Computed values

[harmonic transition-state theory on r2SCAN+rVV10//rev-vdW-DF2] the reaction SiFCH3* → CH3* + SiF* on Si-terminated NbSi2(10-12) (remark: the same calculation in rev-vdW-DF2 missed its lab check on barriers): log10 of the rate constant of the forward reaction in s⁻¹ at 200 °C = 2.3, log10 of the rate constant of the forward reaction in s⁻¹ at 300 °C = 4.0, log10 of the rate constant of the forward reaction in s⁻¹ at 400 °C = 5.1, log10(k_rev/s⁻¹) at 300 °C, per site at unit coverages = -0.4
[harmonic transition-state theory on optB88-vdW//rev-vdW-DF2] reaction Al(acac)(CH3)2* → Al(acac)(CH3)* + CH3* on Al/Rh-terminated RhAl(110), acac: acetylacetonate (remark: the same calculation in rev-vdW-DF2 missed its lab check on barriers; the saddle has no imaginary mode on a rigid slab; an earlier saddle may be higher): log10 of the rate constant of the forward reaction in s⁻¹ at 200 °C = 9.5, log10 of the rate constant of the forward reaction in s⁻¹ at 300 °C = 10.0, log10 of the rate constant of the forward reaction in s⁻¹ at 400 °C = 10.4, log10(k_rev/s⁻¹) at 300 °C, per site at unit coverages = 7.0, base-10 logarithm of the reactive sticking coefficient at 300 °C = 0.0